Task: estimate the r2SCAN result for trigonal SnScCsF6 (P3, trigonal).
Answer: shortest Sc–F bond length 1.95 angstrom, shortest Sn–F bond length 2.19 angstrom and shortest Cs–F bond length 2.95 angstrom

Task: estimate the r2SCAN result for tetragonal Ru5V4Hf (P4/mmm, tetragonal).
Answer: shortest V–Ru bond length 2.50 angstrom and shortest Hf–Ru bond length 2.92 angstrom

Q: What does r2SCAN give for orthorhombic Ru5FeTa6 (Immm, orthorhombic)?
A: The shortest Ta–Fe bond length is 2.65 angstrom and the shortest Ta–Ru bond length is 2.70 angstrom.

Q: What does r²SCAN+rVV10 give for monoclinic PuAg2Cs2Se4 (C2/m, monoclinic)?
A: The shortest Ag–Se bond length is 2.63 angstrom, the shortest Pu–Se bond length is 2.84 angstrom and the shortest Cs–Se bond length is 3.59 angstrom.

Q: What does r2SCAN give for K4Ac3CdO8 (C2/m)?
A: The shortest Cd–O bond length is 2.34 angstrom, the shortest Ac–O bond length is 2.47 angstrom and the shortest K–O bond length is 2.69 angstrom.

Q: What does r²SCAN+rVV10 give for rhombohedral AuY8As3Te4 (R-3m, rhombohedral)?
A: The shortest Y–As bond length is 2.87 angstrom, the shortest Y–Au bond length is 2.88 angstrom and the shortest Y–Te bond length is 3.12 angstrom.

Q: What does r²SCAN+rVV10 give for hexagonal GdHICl (P6_3mc, hexagonal)?
A: The shortest Gd–H bond length is 2.26 angstrom, the shortest Gd–Cl bond length is 2.82 angstrom and the shortest H–I bond length is 3.10 angstrom.

Task: estimate the r2SCAN result for monoclinic Ga4Au2Ba3 (C2/m, monoclinic).
Answer: nearest-neighbour Ga–Ga distance 2.49 angstrom, shortest Au–Ga bond length 2.60 angstrom and shortest Ba–Au bond length 3.51 angstrom

Task: estimate the r2SCAN result for rhombohedral PtSr3NaO6 (R-3c, rhombohedral).
Answer: shortest Pt–O bond length 2.01 angstrom, shortest Na–O bond length 2.37 angstrom and shortest Sr–O bond length 2.53 angstrom

Task: estimate the r²SCAN+rVV10 result for MgWO4 (C2/c).
Answer: shortest W–O bond length 1.75 angstrom and shortest Mg–O bond length 2.02 angstrom

Task: estimate the r2SCAN result for Sr2CoB10 (Pbam).
Answer: nearest-neighbour B–B distance 1.73 angstrom, shortest Co–B bond length 2.10 angstrom and shortest Sr–B bond length 2.93 angstrom

Task: estimate the r2SCAN result for orthorhombic Ba2B5O9Cl (Pnn2, orthorhombic).
Answer: shortest B–O bond length 1.36 angstrom, shortest Ba–O bond length 2.65 angstrom and shortest Ba–Cl bond length 3.06 angstrom

Task: estimate the r2SCAN result for monoclinic CrCuKSe3 (P2_1/m, monoclinic).
Answer: shortest Cu–Se bond length 2.37 angstrom, shortest Cr–Se bond length 2.53 angstrom and shortest K–Se bond length 3.30 angstrom

Q: What does r2SCAN give for SrCa3Pd4 (P4/mmm)?
A: The shortest Ca–Pd bond length is 3.02 angstrom and the shortest Sr–Pd bond length is 3.15 angstrom.

Task: estimate the r2SCAN result for monoclinic Zn8Au3Sr3 (C2/m, monoclinic).
Answer: nearest-neighbour Zn–Zn distance 2.61 angstrom, shortest Au–Zn bond length 2.65 angstrom and shortest Sr–Zn bond length 3.14 angstrom

Task: estimate the r²SCAN+rVV10 result for trigonal ZnYRbCl6 (P-31c, trigonal).
Answer: shortest Zn–Cl bond length 2.47 angstrom, shortest Y–Cl bond length 2.64 angstrom and shortest Rb–Cl bond length 3.23 angstrom

Task: estimate the r2SCAN result for hexagonal SnCuHf (P6_3mc, hexagonal).
Answer: shortest Cu–Sn bond length 2.61 angstrom and shortest Hf–Cu bond length 2.83 angstrom

Task: estimate the r2SCAN result for LaYV2O8 (I-4m2).
Answer: shortest V–O bond length 1.71 angstrom, shortest Y–O bond length 2.37 angstrom and shortest La–O bond length 2.42 angstrom

Task: estimate the r2SCAN result for hexagonal SnSc4C2Se (P-6m2, hexagonal).
Answer: shortest Sc–C bond length 2.31 angstrom, shortest Sc–Se bond length 2.73 angstrom and shortest Sc–Sn bond length 3.18 angstrom

Task: estimate the r2SCAN result for orthorhombic Pd6Fe2Sb (Fmmm, orthorhombic).
Answer: shortest Fe–Pd bond length 2.57 angstrom and shortest Pd–Sb bond length 2.66 angstrom

Task: estimate the r²SCAN+U result for MnSO3 (P21/c).
Answer: shortest S–O bond length 1.54 angstrom and shortest Mn–O bond length 2.15 angstrom

Task: estimate the r²SCAN+rVV10 result for cubic SrBa3Sb3 (P2_13, cubic).
Answer: shortest Sr–Sb bond length 3.42 angstrom and shortest Ba–Sb bond length 3.45 angstrom

Q: What does r2SCAN give for SrMgIrO6 (P312)?
A: The shortest Ir–O bond length is 1.87 angstrom, the shortest Mg–O bond length is 2.05 angstrom and the shortest Sr–O bond length is 2.52 angstrom.

Task: estimate the r²SCAN+rVV10 result for cubic CuTlFr2Br6 (Fm-3m, cubic).
Answer: shortest Cu–Br bond length 2.59 angstrom, shortest Tl–Br bond length 2.85 angstrom and shortest Fr–Br bond length 3.85 angstrom